Cu2SiS3 [Fdd2], (010) surface, 5.5 Å film | SG4 (remark: doubtful: it includes the strain energy of another functional's geometry) | surface energy: 0.39 J/m²
BaCaZn [P4/nmm], (110) surface, 8.1 Å film | r2SCAN | surface energy: 0.47 J/m²
Ti3MoPt [Cmcm], (010) surface, 7.9 Å film | HSE06 (remark: doubtful: it includes the strain energy of another functional's geometry) | surface energy: 2.32 J/m²
monoclinic HfNb2Mo8 (001) [C2/m], d_slab = 20.6 Å | r2SCAN | surface energy: 3.20 J/m²
monoclinic Na3HoCl6 (010) [P21/c], d_slab = 7.2 Å | PBEsol | surface energy: 0.23 J/m²
RhPtNiAl3 [P4mm], (110) surface, 8.3 Å film | r2SCAN | surface energy: 1.59 J/m²
trigonal YAgS2 (11-20) [P3m1], d_slab = 4.0 Å | vdW-DF3-opt1 (remark: doubtful: it includes the strain energy of another functional's geometry) | surface energy: 0.64 J/m²
tetragonal LaAgF4 (101) [P4/mmm], d_slab = 9.9 Å | PBEsol | surface energy: 0.36 J/m²
tetragonal Rh2WO6 (001) [P42/mnm], d_slab = 9.0 Å | PET-OMat-S (machine-learned potential) | surface energy: 1.42 J/m²
tetragonal Fe2Pt3Ni (110) [P4/mmm], d_slab = 3.8 Å | EAM (force field) | surface energy: 2.69 J/m²
tetragonal Hf4TaN4 (001) [I4/m], d_slab = 4.5 Å | r2SCAN+SOC | surface energy: 1.83 J/m²
monoclinic ordered GaP0.75Sb0.25 (010) [Cm], d_slab = 5.9 Å | PBEsol | surface energy: 0.76 J/m²